Q: What does r²SCAN + transition-state theory with r²SCAN vibrations give for the Si adatom on Si-terminated C11b WSi2(112) (top atoms shifted to the lowest form found in the cut's own cell) (remark: this method missed its lab check on pure metals' adatoms; this form of the face wouldn't be stable in equilibrium)?
A: The log₁₀(D⊥ / cm² s⁻¹) of the defect at 300 °C, perpendicular to [11-1] is -7.4.

Task: estimate the r2SCAN result for hexagonal Ti5Si3 in P63/mcm (structure type Mn5Si3, tensile axis ∥ [2-1-10], other σij = 0) (remark: run without spin, though a magnetic state lies lower at the highest stress).
Answer: smallest Christoffel matrix eigenvalue ρv² over all directions at 17.5% tensile strain 42.7 GPa

Q: What does r2SCAN give for rhombohedral Ga2O3 in R-3c (corundum phase, relaxed shear deformation on the (0001) plane in the [-1100] direction)?
A: The minimum eigenvalue of the acoustic tensor at 14% shear strain is 41.1 GPa.

Q: What does r2SCAN give for H diffusing interstitially in cubic CoSi in P213 (at the highest-energy saddle point for 3D diffusion, H coordinated by 1 Co and 2 Si)?
A: The net Bader charge of hydrogen is -0.57 e and the V_Bader(H) is 3.5 Å3.

Task: estimate the HSE06 (relaxed in HSE06) result for interstitial O in amorphous In-Ga-Zn oxide (In:Ga:Zn = 10:1:1) (Fermi level at the conduction band minimum, against ½O2) (remark: a learned potential made the glass; not checked against measurements, and a related check on crystals missed).
Answer: standard deviation of the defect formation energy across sites (q = 0) 0.21 eV

Task: estimate the PBEsol ΔSCF on r²SCAN+rVV10 geometries result for a Si atom (in H7NSi3; bonded to 2 H and N, and to N of the surface; one of 2 alike) of reacted trisilylamine (split into H7NSi3 (on N) and 2 × H (on Ga)) on bare GaN(10-10) (coverage 1.01 per nm²) (remark: not checked against measurements; other products may be lower).
Answer: Si 2p3/2 XPS chemical shift vs. the Si atom bonded to 3 H and N in the free SiH3(NSi2H6) molecule -0.64 eV

Task: estimate the RPBE + harmonic transition-state theory on rescaled r²SCAN geometries and vibrations result for Ar migration by the interstitial mechanism in TiC in Fm-3m (at rest Ar takes a site of C and pushes that atom out) (remark: not checked against measurements; the lowest interstitial has a host atom off its site, which may take a high barrier to reach; the small cell strains the saddle, raising its energy; a lower path may have been missed; most of the impurity would be trapped at vacancies, so a measured diffusivity would be lower).
Answer: log10 of the diffusion coefficient in m²/s at 100 °C -70.0, log10 of the diffusion coefficient in m²/s at 400 °C -41.6, log10 of the diffusion coefficient in m²/s at 800 °C -28.5, activation energy for diffusion from the Arrhenius slope at 400 °C 4.70 eV and log₁₀[D₀/(m² s⁻¹)] at 400 °C -6.4

Task: estimate the HSE06 on r²SCAN geometries result for a Ga atom (bonded to 4 O; to 5 O without the defect; 3.04 Å from the defect) at interstitial H (charge +1; as a hydroxyl; nearest metals Ga at 2.4 Å, Ga at 2.5 Å, Ga at 2.9 Å, Ga at 3.0 Å and Ga at 3.0 Å) in amorphous oxide of Ga and Zn in the atomic ratio 5:1 (remark: such values missed their lab check; a learned potential made the glass).
Answer: ⁷¹Ga quadrupole coupling constant (C_Q) -24.7 MHz

Task: estimate the r²SCAN+rVV10//rev-vdW-DF2 result for atomic O adsorbate on Si-terminated Mo3Si(110) with a preadsorbed Si density of 14.8 per nm² (supercell area of 1.35 nm²) (remark: the same calculation in rev-vdW-DF2 missed its lab check on clean surfaces; the surface itself rearranges; the layer has a lower arrangement that the search missed).
Answer: E_f (vs. H2O(g), H2(g)) -1.75 eV and change in adsorbate binding energy from the clean surface (positive = weakened, negative = strengthened) -1.15 eV

Task: estimate the optB86b-vdW on r²SCAN geometries result for Pd on Ta's site in TiTaN2 in I41/amd (an ordered alloy) (remark: not checked against measurements).
Answer: heat of solution of palladium (references: bulk Pd and bulk Ta) 3.68 eV

Task: estimate the LC-ωPBE-D3(BJ)/SMD//B3LYP-D4 result for Si(CH3)(OH)2–NHSiH3 + H2O (aqueous Si–N cleavage assisted by NH3, SiCN cluster model) (3 additional explicit water molecules, 1 M etchant, associative mechanism) (remark: this method missed its lab check; in ωB97M-V/SMD it lies below a neighboring minimum, so is no barrier from that side).
Answer: ΔG(TS3, Si–N cleavage) vs. separated reactants at 25 °C 43.4 kJ/mol

Task: estimate the HSE06+D3(BJ)//r²SCAN+rVV10 result for a 6-atom niobium cluster supported on bare β-Si3N4(0001) (lowest-energy structure found, unreacted with the surface) (remark: the same calculation in r2SCAN+rVV10 missed its lab check; an atom lies within the surface; the surface is metastable, as it has a lower form).
Answer: average binding energy per atom of the supported cluster, free-atom reference (positive = bound) 6.52 eV and splitting energy into 4-atom + 2-atom adsorbed clusters -1.91 eV